amorphous indium-gallium oxide (3:1 In:Ga), In atom (with a share of the trapped electrons; neighbours O at 2.12, 2.16, 2.17, 2.20 and 2.47 Å; nearest metal Ga at 2.77 Å; 3.69 Å from the defect) at an O vacancy holding one H (charge -1; as H on metal; the missing O was bonded to 3 In and 1 Ga; nearest metals In at 2.1 Å, Ga at 2.2 Å, In at 2.5 Å, In at 2.7 Å and In at 3.7 Å) by DFT-r2SCAN (remark: such values missed their lab check, which had only other elements; a learned potential made the glass; it may ionize in a larger cell; metals trap two of the electrons, and in HSE06 such forms are almost never as stable as charge +1) -> nuclear quadrupole interaction constant C_Q(¹¹⁵In) 179 MHz, η (EFG) 0.64
*TiH(CH3)Cl2 → *Ti(CH3)Cl2 + *H on Al3Ti(110) (Al-terminated) by RPBE//rev-vdW-DF2 -> transition-state energy relative to the adsorbed reactant 0.77 eV
heavily doped SiGe (F-43m) with 3.12% substitution of Ge by C ([C] = 7.3×10²⁰ cm⁻³), ordered alloy, periodic array of neutral dopants, at the undoped r2SCAN lattice, no spin-orbit coupling by TASK on r²SCAN geometries (remark: not checked against measurements) -> number of free carriers per dopant atom in the host bands 0.00
Zn/Sn co-substituted wurtzite GaN with cation-site fractions of 16.7% Zn and 16.7% Sn, stress-free, one quasi-random Ga32Zn8Sn8N48 cell, single domain by DFT (LDA) (remark: not checked against measurements; the gap is narrow, which makes responses unsure) -> C11 318 GPa, C12 131 GPa, C13 100 GPa, C33 349 GPa, C44 80 GPa
RuTi [Pm-3m, cubic], H interstitial migration, no tunneling by r²SCAN+rVV10 + harmonic transition-state theory on rescaled r²SCAN geometries and vibrations (remark: not checked against measurements) -> log10 of the diffusion coefficient in m²/s at 100 °C -11.6, log10 of the diffusion coefficient in m²/s at 400 °C -9.4, log10 of the diffusion coefficient in m²/s at 800 °C -8.4, Arrhenius activation energy Ea of diffusion at 400 °C 0.36 eV, base-10 logarithm of the Arrhenius prefactor for diffusion in m²/s at 400 °C -6.7
an O vacancy with added S near the interface of amorphous SiO2 on amorphous InGaZnO4 (model 2), 1.3 Å into the amorphous InGaZnO4 from interface 2 by DFT-HSE06 (remark: one site in one model; a metastable level; the glass itself may hold the carrier; includes a wider rearrangement of the stack; an unsure charge correction; its depth differs with its charge; this method missed its lab check) -> +4/+3 trap level above the valence band edge of amorphous InGaZnO4 2.61 eV
Mo(110)-(2×1) with 0.5 ML of O in threefold hollow sites, C atom (in C9H17N2Zr; bonded to 3 H and N; one of 4 alike) of reacted ZrCp(NMe2)3 (split into C9H17N2Zr (on Mo and O) and C2H6N (on Mo)), coverage 0.89 per nm² by RPBE ΔSCF on r²SCAN+rVV10 geometries (remark: its lab check passed, but had no case like this; other products may be lower) -> C 1s binding energy (referenced to the Fermi level, calibrated to one measured line) 285.20 eV
Ir [Fm-3m], in shear on (110) along [001], other stresses relaxed by DFT-r2SCAN (remark: this method missed its lab check; in r2SCAN an instability sets in before the peak) -> ideal shear strength (ISS) taken as the first peak in true stress 40.6 GPa, ratio of ideal shear strength to shear modulus 0.146
Ge(110)-Cl surface, reaction GeH4(g) + Cl* → GeH3* + HCl(g) (exchange with a surface group; the two bonds swap partners) at a surface Ge atom, 1.36 nm² cell by r²SCAN+rVV10 (remark: not checked against measurements; includes the strain of a crowded layer) -> Ea from the adsorbed state 2.47 eV, ΔE‡ measured from the infinitely separated reactants 2.27 eV
the reaction IrI2* → IrI* + I* on Si-terminated IrSi(011) (axes b < a < c) by rev-vdW-DF2 (remark: this method puts whole depositions too far uphill) -> reaction energy at infinite separation of the adsorbed species 0.12 eV
B3-type ZnO with Be at 4.17% cation-site occupancy, stress-free, one quasi-random Zn46Be2O48 cell by DFT-r2SCAN (remark: not checked against measurements) -> cell parameter a 4.519 angstrom
gas-phase DEA channel GeH2(thf) + e⁻ → H⁻ + GeH(thf), thf: tetrahydrofuran by ωB97M-V//ωB97X-D3(BJ) (remark: not checked against measurements) -> minimum energy thermochemically required for the reaction at 0 K 2.25 eV
the reactant complex of the gas-phase reaction C6H5NH2 + Si(OCH3)(OSiH3)3 → CH3OH + Si(OSiH3)3(NHC6H5), singlet; second reactant: a molecular model of a methoxy group; surface modeled: silica by PW6B95-D3(BJ)//ωB97X-D3(BJ) (remark: not checked against measurements) -> relative enthalpy ΔH at 298 K (isolated reactants taken as zero) -33.6 kJ/mol
wurtzite CoO(0001) with 5.7 bridging OH per nm² (a model of cobalt's native oxide), MoCl5 adsorbed on a full inhibitor layer of acetic acid (bound by AcOH + OH* → C2H3O2* + H2O; 5.7 per nm²), less one molecule per cell,, 1.40 nm² cell, gas at 10 Pa by transition-state theory on rev-vdW-DF2//r²SCAN+rVV10 (remark: not checked against measurements; it binds more strongly between the inhibitors; this method nearly closes the oxide's gap; with estimated vibrations) -> log10 of the equilibrium site occupancy (fraction of sites) by the intact molecule at 400 °C, neglecting reactions -4.7
gas-phase dissociation HMe-amd⁺ → CH3NHCNCH3⁺ + CH3, parent molecule: N,N'-dimethylacetamidine by ωB97M-V//ωB97X-D3(BJ) (remark: not checked against measurements) -> dissociation energy at 0 K 1.63 eV
reaction Al(CH3CH(CH2)CH3)(Cp)* → Al(Cp)* + CH3CH(CH2)CH3* on Al-terminated RuAl(100) by r²SCAN+rVV10//rev-vdW-DF2 (remark: the same calculation in rev-vdW-DF2 missed its lab check; the saddle has no imaginary mode on a rigid slab) -> transition-state energy relative to the adsorbed reactant 0.76 eV